Q: What does r2SCAN with HSE06 band edges give for a largely disordered Pb/amorphous ZrO₂ gate stack, with 2 O/nm² at the interface (remark: a learned potential made the glass; doubtful)?
A: The p-type SBH is 3.43 eV.